DFT results

La5Rh2In (I4/mcm, no. 140) by r2SCAN -> states at the Fermi level per eV per atom of its element (La 5d) 0.87, states at the Fermi level per eV per atom of its element (La 4f) 0.092, states at the Fermi level per eV per atom of its element (Rh 4d) 0.23, states at the Fermi level per eV per atom of its element (In 5s) 0.024, states at the Fermi level per eV per atom of its element (In 5p) 0.65
CoSi4 (I4/mmm, no. 139) by r2SCAN -> states at the Fermi level per eV per atom of its element (Co 3d) 0.26, states at the Fermi level per eV per atom of its element (Si 3p) 0.16
Sc5Ga2 (Ibam, no. 72) by r2SCAN -> states at the Fermi level per eV per atom of its element (Sc 3d) 1.10, states at the Fermi level per eV per atom of its element (Ga 4s) 0.016, states at the Fermi level per eV per atom of its element (Ga 4p) 0.25
Hf2NbPd (P4/mmm, no. 123) by r2SCAN -> states at the Fermi level per eV per atom of its element (Hf 5d) 0.71, states at the Fermi level per eV per atom of its element (Nb 4d) 1.17, states at the Fermi level per eV per atom of its element (Pd 4d) 0.17